Simulation summary

formula; space group; method; result
Zr6N; P-31m; r2SCAN+rVV10; ΔH_f -0.6 eV/atom
ScMo; P4/nmm; r2SCAN+rVV10; volume per atom 19 A^3/atom
YFe2Si2; I4/mmm; PBEsol; net magnetic moment μ 0.0 μB/atom
(11-3)-oriented CaAu2Al3 surface; C2/m; the study of adsorption in HSE06 (starting from r2SCAN's structures); "OH adsorption energy (HSE06) -1.57 eV; ΔE_Cl* (HSE06) -1.66 eV; ΔE_ads(Cl) − ΔE_ads(OH) (HSE06) -0.087 eV"
Ti4AlC3; P63/mmc; PBEsol; "shear modulus G 147 GPa; Young modulus 347 GPa"
La2Ni3Ir; R-3m; r²SCAN; volume per atom 17 A^3/atom
mullite-type Bi2Ga4O9; -; r²SCAN; "shear modulus G 57 GPa; Young modulus 145 GPa"
TiSn3O8; Immm; rev-vdW-DF2; net magnetic moment μ 0.0 μB/atom
BaCu2Te2; Pnma; the study of doping limits (r2SCAN, against HSE06's band edges); "upper limit of the Fermi level under n-type doping, measured down from the CBM 1.09 eV; E_F − E_V at the p-type doping limit -0.56 eV"
(100)-oriented SrSc4Si5O17 surface; P2_1/m; r²SCAN; VBM depth below vacuum 6.8 eV
Rb2MgH4; Pnma; r²SCAN; "ρ_calc 2.31 g/cc; signed distance to the hull of all other phases (positive above) 26 meV per atom; E_coh 2.09 eV/atom"
(001)-oriented Pd4CdSi2 surface; P4_2/mnm; r²SCAN; work function 4.2 eV